Si/Ir(100) adlayer system with atomic Si, supercell area of 1.19 nm²
functional: rev-vdW-DF2
remark: lies above a mixture of thinner and denser layers in rev-vdW-DF2
integral formation energy per adsorbate at 8.4 nm⁻², SiH$_4$(g)/H$_2$(g) references: -1.91 eV

an adlayer of acac on Al/Cu-terminated η2-CuAl(001) (axes b < c < a), 1.48 nm² cell, acac: acetylacetonate
functional: rev-vdW-DF2
remark: not checked against measurements
average formation energy per adsorbate at a coverage of 0.7 nm⁻², relative to gas-phase CH$_4$, H$_2$O and H$_2$: 2.95 eV
average formation energy per adsorbate at a coverage of 1.4 nm⁻², relative to gas-phase CH$_4$, H$_2$O and H$_2$: 2.95 eV
average formation energy per adsorbate at a coverage of 2.0 nm⁻², relative to gas-phase CH$_4$, H$_2$O and H$_2$: 2.97 eV
average formation energy per adsorbate at a coverage of 2.7 nm⁻², relative to gas-phase CH$_4$, H$_2$O and H$_2$: 3.00 eV
average formation energy per adsorbate at a coverage of 3.4 nm⁻², relative to gas-phase CH$_4$, H$_2$O and H$_2$: 3.20 eV
average formation energy per adsorbate at a coverage of 4.1 nm⁻², relative to gas-phase CH$_4$, H$_2$O and H$_2$: 3.60 eV

adlayer of CH$_3$C on the Al termination of NiAl(100), supercell area of 1.0 nm²
functional: rev-vdW-DF2
remark: not checked against measurements
integral formation energy per adsorbate at 1.0 nm⁻², CH$_4$(g)/H$_2$(g) references: 1.39 eV
integral formation energy per adsorbate at 2.0 nm⁻², CH$_4$(g)/H$_2$(g) references: 1.42 eV
integral formation energy per adsorbate at 3.0 nm⁻², CH$_4$(g)/H$_2$(g) references: 1.57 eV
integral formation energy per adsorbate at 4.0 nm⁻², CH$_4$(g)/H$_2$(g) references: 1.77 eV
integral formation energy per adsorbate at 5.0 nm⁻², CH$_4$(g)/H$_2$(g) references: 1.86 eV
integral formation energy per adsorbate at 6.0 nm⁻², CH$_4$(g)/H$_2$(g) references: 1.94 eV

adlayer of CH$_3$CH(CH$_2$)CH$_3$ on the Al-terminated (110) surface of D0₂₃-type ZrAl$_3$, supercell area of 1.47 nm²
functional: rev-vdW-DF2
remark: not checked against measurements; the surface itself rearranges; may be far too high, as forms that rebuild the surface were set aside
integral formation energy per adsorbate at 6.1 nm⁻², CH$_4$(g)/H$_2$(g) references: 2.90 eV

adlayer of hfac on Al/Cu-terminated θ-CuAl2(101), 1.88 nm² cell, hfac: hexafluoroacetylacetonate
functional: optB88-vdW//rev-vdW-DF2
remark: not checked against measurements
integral formation energy per adsorbate at 1.1 nm⁻² coverage, vs. H$_2$O(g), CH$_4$(g), HF(g) and H$_2$(g): 7.08 eV
integral formation energy per adsorbate at 1.6 nm⁻² coverage, vs. H$_2$O(g), CH$_4$(g), HF(g) and H$_2$(g): 7.16 eV

adlayer of iPr-amd on Al-terminated Ni2Al3(10-11), 1.93 nm² cell, iPr-amd: N,N'-diisopropylacetamidinate
functional: optB88-vdW//rev-vdW-DF2
remark: not checked against measurements; a forced packing, past saturation
average formation energy per adsorbate at a coverage of 2.6 nm⁻², relative to gas-phase CH$_4$, NH$_3$ and H$_2$: 5.55 eV

CH$_3$O-covered Al/Ru-terminated RuAl(110), supercell area of 1.01 nm²
functional: RPBE//rev-vdW-DF2
remark: not checked against measurements; the surface itself rearranges; at best metastable in rev-vdW-DF2; may be far too high, as forms that rebuild the surface were set aside
average formation energy per adsorbate at a coverage of 12.8 nm⁻², relative to gas-phase CH$_4$, H$_2$O and H$_2$: 2.52 eV

B/Rh(100) adlayer system with atomic B, supercell area of 1.16 nm²
functional: rev-vdW-DF2
remark: the surface itself rearranges; lies above a mixture of thinner and denser layers in rev-vdW-DF2
integral formation energy per adsorbate at 10.3 nm⁻², BH$_3$(g)/H$_2$(g) references: -1.96 eV